Simulation summary

We ran HISS on Hf3Au2CuAl3 (P-62m) and found that its computed electronic band gap is 0.0 eV.

We ran BLYP on Cd on the Sb site in LaAuSb (P63/mmc) (1 of 12 replaced) (remark: doubtful: it includes the strain energy of another functional's geometry) and found that its substitution energy E_sub is 1.2 eV.